Computed values

* Si-O bond breaking by HF(aq) in SiO2 modeled as a Si(OH)2F-OSiH3 cluster, 1 extra explicit H2O, 1 M etchant, associative mechanism: r2SCAN-D4/SMD//B3LYP-D4 (remark: this method missed its lab check) Gibbs energy of activation at 25 °C taken as the largest increase from the reactants or any preceding minimum 47.6 kJ/mol, common logarithm of the transition-state theory (TST) rate per bond per second in 1 molar etchant at 25 °C 4.5
* breaking of the Si-O bond in a cluster model of SiO2, Si(OSiH3)F2-OSiH3, on reaction with HF2⁻ in the aqueous phase, 1 extra explicit H2O, 1 M etchant, associative mechanism: ωB97M-V/SMD//B3LYP-D4 (remark: this method missed its lab check; with so few waters the barrier may be far off) Gibbs energy of activation at 25 °C taken as the largest increase from the reactants or any preceding minimum 36.4 kJ/mol, common logarithm of the transition-state theory (TST) rate per bond per second in 1 molar etchant at 25 °C 6.4, common logarithm of the per-bond second-order rate constant k2 in L mol⁻¹ s⁻¹ (Eyring theory, 25 °C, infinite dilution) 6.6
* cleavage of the Si–H bond in the silicon cluster model SiH(SiH3)2–H by HF in aqueous solution, microsolvated with 1 extra H2O, 1 mol·L⁻¹ etchant, adduct-free direct route: r2SCAN-D4/SMD//B3LYP-D4 (remark: this method missed its lab check) Gibbs energy of activation at 25 °C taken as the largest increase from the reactants or any preceding minimum 132.8 kJ/mol, common logarithm of the transition-state theory (TST) rate per bond per second in 1 molar etchant at 25 °C -10.5
* HCl-induced splitting of the Si–N bond in a water-solvated silicon nitride cluster (Si(NH2)2F-NHSiH3), with 3 extra water molecules treated explicitly, 1 mol L⁻¹ preassembled etchant, via an associative pathway: r2SCAN-D4/SMD//B3LYP-D4 (remark: this method missed its lab check; probably overstates the barrier, as another protonated group would leave first; another of the molecules may react from a side branch more easily; ωB97M-V's Si-N barriers are far below those from measured etch rates) Gibbs energy of activation at 25 °C taken as the largest increase from the reactants or any preceding minimum 75.0 kJ/mol, log10 of the pseudo-first-order Eyring rate constant per bond in s⁻¹ at 25 °C and 1 mol/L preassociated etchant -0.3
* SiH2F-SiH3 + HF2⁻ + NH4⁺ (aqueous Si–Si cleavage, Si cluster model), 3 additional explicit water molecules, 1 M preassociated etchant, alternative associative pathway, not the lowest path found: PBE0-D3(BJ)/SMD//B3LYP-D4 (remark: this method missed its lab check) Gibbs energy of activation at 25 °C taken as the largest increase from the reactants or any preceding minimum 78.7 kJ/mol
* the aqueous cleavage of the Hf-O bond of HfF3-OSi(OH)3 (a cluster model of a silicate of Hf) by water, 3 further explicit waters, in pure water, hydrolysis: LC-ωPBE-D3(BJ)/SMD//B3LYP-D4 (remark: this method missed its lab check; the metal has fewer neighbors than in many solids, so may react far more easily than its film; the metal may hold too few waters; ωB97M-V's barriers on metals are below measured ones; forms with a further bridge, which can be much lower, were left out) Gibbs energy of activation at 25 °C taken as the largest increase from the reactants or any preceding minimum 62.0 kJ/mol, log10 of the reaction rate per bond in 1/s from the Eyring equation for pure water at 25 °C 1.9
* cleavage of the Si-N bond in Si(NHSiH3)(NH2)2-NHSiH3 (Si3N4 cluster model) by aqueous F⁻ in the presence of NH4⁺, with 3 extra water molecules treated explicitly, 1 mol L⁻¹ preassembled etchant, via an associative pathway: PBE0-D3(BJ)/SMD//B3LYP-D4 (remark: this method missed its lab check; probably overstates the barrier, as another protonated group would leave first; ωB97M-V's Si-N barriers are far below those from measured etch rates) largest free energy barrier at 25 °C measured from the reactants or any preceding on- or off-pathway minimum 49.1 kJ/mol, log10 of the pseudo-first-order Eyring rate constant per bond in s⁻¹ at 25 °C and 1 mol/L preassociated etchant 4.2
* the aqueous cleavage of the Ti-O bond of Ti(OH)F2-OTi(OH)3 (a cluster model of TiO2) by H2O2 (keeping its O-O bond), 3 further explicit waters, etchant at 1 mol/L, a path on which the metal first binds the new group: PBE0-D3(BJ)/SMD//B3LYP-D4 (remark: this method missed its lab check; the metal has fewer neighbors than in many solids, so may react far more easily than its film; the metal may hold too few waters; ωB97M-V's barriers on metals are below measured ones; forms with a further bridge, which can be much lower, were left out) Gibbs energy of activation at 25 °C taken as the largest increase from the reactants or any preceding minimum 44.6 kJ/mol, common logarithm of the transition-state theory (TST) rate per bond per second in 1 molar etchant at 25 °C 5.0
* Si(SiH3)(SnH3)(OH)-H + CH3CO3H reaction in water (Si-H bond oxidation, SiGeSn cluster model), microsolvated by 3 additional H2O, c(etchant) = 1 mol/L, oxidation in multiple steps: LC-ωPBE-D3(BJ)/SMD//B3LYP-D4 (remark: this method missed its lab check) Gibbs energy of activation at 25 °C taken as the largest increase from the reactants or any preceding minimum 115.3 kJ/mol, common logarithm of the transition-state theory (TST) rate per bond per second in 1 molar etchant at 25 °C -7.4
* the aqueous cleavage of the Mo-O bond of MoO2(OH)-OMoO2OH (a cluster model of MoO3) by NH2OH (by its O), 3 further explicit waters, etchant at 1 mol/L, an alternative to the lowest path found, a path on which the metal first binds the new group: ωB97M-V/C-PCM//B3LYP-D4 (remark: this method missed its lab check; the metal has fewer neighbors than in many solids, so may react far more easily than its film; the metal may hold too few waters; ωB97M-V's barriers on metals are below measured ones; forms with a further bridge, which can be much lower, were left out) Gibbs energy of activation at 25 °C taken as the largest increase from the reactants or any preceding minimum 50.6 kJ/mol
* acid-assisted Si–F hydrolysis of Si(OH)3-F in water (acid: H3O⁺), 1 extra explicit H2O, 1 M etchant, associative mechanism: DLPNO-CCSD(T)/CBS//B3LYP-D4 plus ωB97M-V/SMD solvation (remark: this method missed its lab check; with so few waters the barrier may be far off) Gibbs energy of activation at 25 °C taken as the largest increase from the reactants or any preceding minimum 117.7 kJ/mol, common logarithm of the transition-state theory (TST) rate per bond per second in 1 molar etchant at 25 °C -7.8
* H3O⁺-assisted hydrolysis of the Zr–N bond of ZrF3-NHZr(OH)3 (a model cluster for the oxidized zirconium nitride surface) in water, hydrolysis in 1 M etchant with 3 extra explicit solvent waters: r2SCAN-D4/SMD//B3LYP-D4 (remark: this method missed its lab check; the metal has fewer neighbors than in many solids, so may react far more easily than its film; the metal may hold too few waters; ωB97M-V's barriers on metals are below measured ones; forms with a further bridge, which can be much lower, were left out) Gibbs energy of activation at 25 °C taken as the largest increase from the reactants or any preceding minimum 60.1 kJ/mol, common logarithm of the transition-state theory (TST) rate per bond per second in 1 molar etchant at 25 °C 2.3